First-principles data

DFT-r2SCAN run on ZrPtSi (space group #186), (10-10) surface, slab thickness = 14.6 Å finished: average nearest-neighbor distance = 2.559 angstrom, film thickness measured between the outermost atomic centers = 13.24 angstrom, shortest interatomic distance = 2.379 angstrom
DFT-r2SCAN run on YSc4AlN6 (space group #8), selenium substitutional on nitrogen (Se_N) (next to 1 Al, 3 Sc and 2 Y), 1 out of 12 finished: ΔE_sub = 3.17 eV
v2-sregTM run on CmPt2 (space group #227), neutral platinum vacancy defect (Vac_Pt), supercell of 24 atoms finished: DOS near EF (about ±0.4 eV) = 0.544 states/eV per atom, spin polarization near the Fermi level = 2.59 %, net spin magnetization integrated over the cell = 56.22 μB, max. atomic spin moment ms = 6.675 μB
DFT-PBEsol run on ordered In0.5Ga0.5S0.5Te0.5 (space group #187), neutral oxygen at an interstitial site (O_i), pure-element reservoirs, 32-atom supercell (remark: doubtful: it includes the strain energy of another functional's geometry) finished: E_form = -0.92 eV
DD-r²SCANH run on B-Ta2O5 (space group #15), molybdenum substitutional on tantalum (Mo_Ta), 25% Mo-doped finished: calculated HOMO-LUMO gap = 2.209 eV, net spin magnetization integrated over the cell = 1 μB, max. atomic spin moment ms = 0.847 μB
vdW-DF2 run on CaRuBi2O8 (space group #10), nitrogen substitutional on oxygen (N_O) (site 1 of 3), 1 out of 16 (remark: doubtful: it includes the strain energy of another functional's geometry) finished: ΔE_sub = 4.41 eV
r²SCAN+rVV10 run on Mg2CrRh5B2 (space group P4/mbm), Ga substituting for B, 1 in 8 (remark: not the ground state; doubtful: it includes the strain energy of another functional's geometry) finished: ΔE_sub = 1.41 eV
DFT-PBEsol run on ordered ZrIn0.5Al0.5 (space group #47), (110) surface, slab thickness = 10.0 Å finished: DOS near EF (about ±0.2 eV) = 0.951 states/eV per atom